First-principles data

Q: What does r2SCAN give for the (101) surface of chalcopyrite CdGeP2 (space group I-42d) (ending in half a plane of P over Cd, from the bulk band edges)?
A: The conduction band minimum below the vacuum level is 3.6 eV.
As measured, CdGeP2 (chalcopyrite, I-42d) has an electron affinity of 3.98 eV.

Q: What does r²SCAN+rVV10 give for the (101̄0) face of Sc₃AsTe₃ (space group P6₃/m, No. 176) (terminated by Te over Sc)?
A: The outward shift δz of outer Te atoms with respect to mid-slab is 0.15 angstrom.

Q: What does r²SCAN with HSE06 band edges give for a bismuth-on-silver antisite (Bi_Ag) in silver bismuth disulfide (AgBiS₂) (space group R3̄m, No. 166) (in the growth environment that most promotes this defect) (remark: further charges may be stable)?
A: The formation energy E_f of the defect with charge +2 for a Fermi level at the top of the valence band is -0.73 eV, the formation energy E_f of the defect with charge +1 for a Fermi level at the top of the valence band is 0.37 eV and the formation energy E_f of the defect with charge 0 for a Fermi level at the top of the valence band is 1.47 eV.

Task: estimate the r²SCAN with HSE06 band edges result for an antimony substitutional on germanium (Sb_Ge) in ZnGeAsP (space group Cc, No. 9).
Answer: (+/0) donor level above the valence band 1.24 eV, (+/0) donor level below the conduction band 0.37 eV, (0/-) acceptor level above the valence band 1.52 eV and (0/-) acceptor level below the conduction band 0.09 eV

Task: estimate the r2SCAN result for RuP3 (space group P-1).
Answer: E_form -0.6 eV per atom

Q: What does r2SCAN give for S on P's site next to Si on In's site in zinc-blende InP (space group F-43m)?
A: The E(d = 4.9 Å) − E(nearest pair) for q = +2 (lowest found) is -0.42 eV.

Task: estimate the HSE06 result for a strontium substitutional on silver (Sr_Ag) in AgCu₂TaSe₄ (space group P4̄2m, No. 111).
Answer: (+/0) donor level above the valence band 1.91 eV and (+/0) donor level below the conduction band 0.40 eV

Q: What does HSE06 give for the (10-10) surface of TlScMo2O8 (space group P-3m1) (ending in O (out of MoO2) over MoO (out of MoO2) and 2 O, from the bulk band edges)?
A: The ionization potential is 9.8 eV.

Task: estimate the r2SCAN result for the (110) face of body-centered tetragonal indium (terminated by half a plane of In over In).
Answer: surface formation energy 0.5 J/m^2
In the lab, In (I4/mmm) shows a mean surface energy of 0.63 J/m² (generally measured just below the melting point).

Task: estimate the r²SCAN with HSE06 band edges result for a cerium substitutional on zinc (Ce_Zn) in Zn₃Mo₂O₉ (space group P2₁/m, No. 11) (2a site at (0, 0, 0)).
Answer: number of unpaired electrons in the +2 charge state 0.00, number of unpaired electrons in the +1 charge state 1 and number of unpaired electrons in the 0 charge state 2

Q: What does r²SCAN+rVV10 give for the (010) surface of CuSn2Sb3 (space group Cc) (ending in Sb over CuSnSb)?
A: The direction-averaged surface stress (tensile positive) is 0.2 N/m.

Q: What does r2SCAN give for the (010) surface of Gd2Si2O7 (space group P21/c) (ending in O (out of GdO) over half a plane of O, half a plane of O, Si, O, Gd (out of GdO) and GdSiO, from the bulk band edges)?
A: The conduction band minimum below the vacuum level is 3.4 eV.